Simulation summary

AsBe2PSr (No. 107) by DFT-HSE06 -> calculated lowest direct bandgap 1.39 eV, calculated electronic band gap Eg with SOC included 1.18 eV
Ag3Br7Pu (No. 8) by r2SCAN+rVV10 -> electron DOS mass mde 12 m0, CB effective density of states at 300 K 1.1e+21 cm⁻³, energy separation to the next conduction band of the same spin 0.14 eV, valence-band hole effective mass 3.1 m0, hole density-of-states effective mass 5.5 m0, valence band effective density of states Nv at 300 K 3.3e+20 cm⁻³